Calculated properties

[RPBE-D3//r2SCAN+rVV10] AsH₃ on a Si(100)-(2×1) slab whose dimer atoms each carry one H, intact molecule, surface coverage 0.85 nm^-2 (remark: not checked against measurements): energy of adsorption, negative when adsorption is favorable = -0.20 eV
[r2SCAN-D4//ωB97X-D3(BJ)] gaseous Ir(OMe)2, name: dimethoxoiridium (remark: not checked against measurements; a ground state's spin is unsure): vertical ionisation energy (VIE) = 7.93 eV, adiabatic ionization potential = 7.24 eV, VEA = 0.98 eV, electron affinity (adiabatic) = 1.57 eV
[r2SCAN+rVV10 with HSE06 band edges] tellurantimony (Sb₂Te₃), interstitial carbon atom (remark: a lower state may be missing; this method missed its lab check): highest stable charge q = 0.00 e, lowest stable charge state q = -2 e
[a collision-limit estimate on ωB97M(2)//PBE0-D3(BJ)] gas-phase reaction Sb(nPr)Cl2 → SbCl2 + nPr (remark: not checked against measurements): upper limit of log10 k∞ (k∞ in s⁻¹) at 200 °C = -7.4, upper limit of log10 k∞ (k∞ in s⁻¹) at 300 °C = -2.7, upper limit of log10 k∞ (k∞ in s⁻¹) at 400 °C = 0.7
[LAK on r2SCAN geometries] a-InGaO (In:Ga = 1:1), Ga atom (with a share of the trapped electrons; neighbours O at 1.86, 1.88 and 1.89 Å; nearest metal Ga at 2.45 Å; 1.58 Å from the defect) at an O vacancy (charge 0; the missing O was bonded to 1 In and 2 Ga; nearest metals Ga at 1.4 Å, Ga at 1.6 Å, In at 2.6 Å, In at 3.8 Å and In at 3.9 Å) (remark: such values missed their lab check; a learned potential made the glass; the sign means little, as η is near 1): C_Q(⁷¹Ga) = 21.0 MHz, EFG tensor asymmetry = 0.92
[vdW-DF2] AlCl₃ on clean Mo(110), intact molecule, surface coverage 0.89 nm^-2 (remark: the same calculation in r2SCAN+rVV10 missed its lab check; counts from the monomer, though the vapour can be largely dimers; at best metastable, as a reacted form is lower in r2SCAN+rVV10): energy of adsorption, negative when adsorption is favorable = -1.75 eV
[harmonic transition-state theory on rev-vdW-DF2] SiH₂N(CH₃)₂(a) → SiHN(CH₃)₂(a) + H(a) on the (110) face of CsCl-prototype RuSi terminated by both Ru and Si (remark: this method missed its lab check on barriers): log10(k_1/s⁻¹), forward step, T = 200 °C = 9.1, log10(k_1/s⁻¹), forward step, T = 300 °C = 10.0, log10(k_1/s⁻¹), forward step, T = 400 °C = 10.5, log10 of the reverse reaction rate per site in s⁻¹ at unit coverages and 300 °C = 10.6
[HSE06 on r2SCAN+rVV10 geometries] layered hexagonal (held flat) Ga0.75Sc0.25N with compensating vacancies on 4.17% of the cation sites and compensating vacancies on 4.17% of the N sites, zero stress, one Ga₃₄Sc₁₂N₄₆ special quasirandom structure (SQS) (remark: not checked against measurements): energy above the wurtzite phase = 287.2 meV per formula unit